Computed values

crystal; case; functional; remark; result
bilayer of GaSe-type Ga2SeTe (Te-Ga-Ga-Se from the bottom) on SnSe2 with its upper layer shifted 5/12 of the cell's long diagonal from AbC CbbC stacking; sites lettered from the bottom, anions in capitals, strained to a common lattice, AbC AccA is at 1/3; r2SCAN+rVV10; "not checked against measurements; rough, as the gap is nearly or fully closed"; "energy relative to AbC AccA stacking 11.56 meV per unit cell; interlayer distance between facing atomic planes 3.391 Å; ΔV (top vacuum − bottom vacuum) -147.8 mV"
a bilayer of GaSe-type GaInSe2 (Se-In-Ga-Se from the bottom) on SnSe2 midway between AbC AccA and AbC BaaB stacking; sites lettered from the bottom, anions in capitals, strained to a common lattice; optB86b-vdW; "not checked against measurements; sensitive to the choice of valence shells"; "energy relative to AbC AccA stacking 21.97 meV per unit cell; interlayer distance between facing atomic planes 3.180 Å"